At the GGA-PBEsol level, Ta₃WC₄ (No. 166) (pressure: 5 GPa) shows a DOS near EF (about ±0.2 eV) of 0.332 states/eV per atom.
According to MACE-MPA-0 (machine-learned potential), Pt3PdGe2Si2 (Pm) has a lowest zone-center optical phonon frequency (negative if imaginary) of 42.71 cm⁻¹.